Compound; Space group; System; Functional; Remark; Result
bulk solid SrF2; Fm-3m; etch reaction SrF2(s) + HI(g) → SrFI(g) + HF(g); rev-vdW-DF2//r²SCAN+rVV10; only r2SCAN+rVV10 has a lab check's verdict; overall reaction energy per atom removed 3.88 eV
reaction MoF* → Mo* + F* on Si-terminated Mo3Si(110) precovered with 5.9 F per nm²; -; lateral cell area: 1.35 nm²; optB88-vdW//rev-vdW-DF2; "the same calculation in rev-vdW-DF2 missed its lab check on clean surfaces' barriers; the layer rearranges into a higher form than its reference, and a lower one may exist; the barrier may be too high, as the path starts above the reactants' lowest state"; Ea from the adsorbed reactant 1.05 eV
clean Cu(111); -; "band of the skeletal bend at N bonded to two C and two Cu (mixed with the rock of CH3 bonded to N; the higher in wavenumber of 2 such; one mode per cell) at the reacting site after the step SiMe3(NMe2) → SiMe3* + NMe2*, A_cell = 0.9 nm²"; r²SCAN+rVV10; the product may have lower forms; relative weight of the specified vibration in the band 51 %
AlN; -; complex of Sc on the Al site and an Al vacancy (Sc_Al–V_Al), charge 0, spin 3/2, about Cs symmetry, nucleus: Al with 4 N at 1.86 to 1.89 Å, 3.8 Å from the atom with the most spin, mean of 2 alike; HSE06 hybrid DFT; the isotropic part lacks core polarization; "principal ²⁷Al hyperfine coupling of smallest magnitude -7.12 MHz; intermediate-magnitude principal value of the ²⁷Al hyperfine tensor -8.35 MHz; ²⁷Al principal hyperfine constant Aii (largest in magnitude) -8.49 MHz"
NiSi; Pnma; C-C pair (C off-centre on a vacant Ni site), MnP type structure, 96-site supercell; r2SCAN meta-GGA; "not checked against measurements; may include binding to the vacancy beside C; the two sharing one site, which wasn't tried, may be lower; the interaction reaches far, so further shells and periodic images may matter; only an order of magnitude, with no vibrational entropy"; "common logarithm of the equilibrium pair formation constant at 100 °C (pairs over the product of unbound solutes, each normalised per host atom, at infinite dilution) 17.4; common logarithm of the equilibrium pair formation constant at 400 °C (pairs over the product of unbound solutes, each normalised per host atom, at infinite dilution) 9.8"
gas-phase dissociative ionization e⁻ + CoCl2(thf) → CoCl2⁺ + THF + 2 e⁻; -; thf: tetrahydrofuran; r²SCAN-D4//ωB97X-D3(BJ); not checked against measurements; thermodynamic energy threshold E_thr at 0 K 10.94 eV
Al2O3/Al0.25Ga0.75N(0001); -; "O atom (bonded to 3 Al at 1.78 to 1.90 Å; 2.3 Å from the defect's centre; 3.3 Å into the amorphous Al2O3 from the interface at the N face (000-1) of Al0.25Ga0.75N) at an O vacancy (charge 0; 1.7 Å into the amorphous Al2O3 from the interface at the N face (000-1) of Al0.25Ga0.75N) in a stack"; r²SCAN ΔSCF on HSE06 geometries; "atoms' shifts narrowly missed their lab check; one small model of the interface; the glass has partly ordered; atoms move off their sites; a bond of the stack has broken"; O 1s binding energy shift relative to the average inside the defect-free amorphous Al2O3 0.35 eV
monoclinic ZrO2; -; Se on the O site (Se_O), charge -1, spin 1/2, on the O site with 3 Zr at a mean 2.09 Å, about C1 symmetry, nucleus: Zr with 6 O at 2.14 to 2.27 Å and 1 Se at 2.49 Å, with the most spin; DD-PBE0 on HSE06 geometries; "hardly checked against measurements for such a metal; the orbital term is left out, and may be large; the isotropic part lacks core polarization"; b(⁹¹Zr) (axial hf coupling, A∥ = a + 2b) 10.0 MHz
amorphous gallium-zinc oxide (1:1 Ga:Zn); -; "O atom (neighbours Ga at 1.85 Å (which has 3 O), Ga at 1.88 Å (4 O), Zn at 1.92 Å (3 O); 2.8 Å from the defect) at an O vacancy (charge 0; the missing O was bonded to 2 Ga and 2 Zn; nearest metals Zn at 1.7 Å, Ga at 1.8 Å, Ga at 1.8 Å, Zn at 2.6 Å and Zn at 3.1 Å), broadening of 1 eV, energy axis shifted so the ZnO peak matches experiment"; r²SCAN with a full core hole; "such values missed their lab check; a learned potential made the glass"; "O K-edge XANES onset energy at σ = 0.25 Mb 532.43 eV; intensity-weighted mean energy of the O K-edge absorption (528–548 eV) 538.86 eV; oxygen K-edge absorption peak energy (1st of 4 peaks) 533.6 eV; hν at the 2nd of 4 O K-edge absorption maxima 537.2 eV; O K-edge photoabsorption peak location (no. 3 of 4) 541.7 eV; position of the 4th of 4 absorption peaks at the O K edge 546.2 eV"
substrate-free cubic CeO2 film (Fm-3m fluorite phase, (110) orientation, 8 cation layers); -; biaxial strain ε = +2%, bare surfaces; one-shot HSE06 on r²SCAN+rVV10 orbitals and geometries; "this method missed its lab check; the k-mesh can miss a band edge"; ionization energy from the bulk VBM averaged over both surfaces 6.05 eV
GaN; -; complex of P on the N site and P on the N site (P_N–P_N), charge +1, spin 1/2, about Cs symmetry, nucleus: Ga with 4 N at 1.94 to 1.96 Å, 3.3 Å from the atom with the most spin, mean of 2 alike; DD-PBE0 on HSE06 geometries; "this charge is never the stable one; the isotropic part lacks core polarization"; "⁶⁹Ga isotropic hyperfine coupling -8.76 MHz; Ga-69 dipolar hyperfine constant A_dip (A∥ = A_iso + 2A_dip) 0.97 MHz"
hexagonal La2O3; P-3m1; Bi on La's site, charge +1, spin 1/2, about C3v symmetry, nucleus: Bi with 4 O at 2.13 to 2.14 Å, part of the defect, 2.13 Å from the atom with the most spin; DD-PBE0 on HSE06 geometries; "this charge is never the stable one; the isotropic part lacks core polarization"; "isotropic hyperfine constant a_iso of bismuth-209 16566 MHz; b for ²⁰⁹Bi (A∥ = a + 2b) 155 MHz"